{"formula": "Nb5 adsorbed on single-layer 1T-HfS2", "case": "lowest form found, unreacted with the surface", "xc": "rev-vdW-DF2", "remark": "the same calculation in r2SCAN+rVV10 missed its lab check; rests on an intact structure that is metastable against reacting with the surface", "energy to remove one atom from the cluster as an isolated adatom [eV]": 0.42}
{"formula": "pristine W(110) slab", "case": "band of the C-O stretch of O bonded to C and W (mixed with the umbrella of CH3 bonded to C; the lower in wavenumber of 2 such; 2 modes per cell) at the reacting site after the step Ru(dmbd)(CO)3 → Ru(dmbd)(CO)2* + CO* (dmbd = 2,3-dimethylbutadiene), 1.1 nm² cell", "xc": "DFT-PBEsol", "remark": "not checked against measurements; the product may have lower forms", "IR intensity per cell with the field normal to the surface [km/mol]": 6.2}
{"formula": "α-quartz SiO2", "sg": "P3221", "case": "Al on Si's site next to S on O's site, charge +2, spin 1/2, about C1 symmetry, nucleus: Al with 4 O at 1.66 to 1.92 Å and 1 Si at 2.62 Å, part of the defect, 3.57 Å from the atom with the most spin", "xc": "DFT-HSE06", "local spin population from Voronoi analysis [electrons]": 0.000}
{"formula": "Cl diffusion along the coincidence interface of Cu(001) with TiN(001)", "case": "matched at 13:9 surface cells, rotated by 33.7°, TiN strained by 1.5% and 1.5%", "xc": "DFT-PBEsol", "remark": "the same calculation in r2SCAN missed its lab check; an idealized interface", "Em of the substitutional Cl–Cu vacancy pair along [110] [eV]": 0.92, "Em of the substitutional Cl–Cu vacancy pair along [-110] [eV]": 0.92}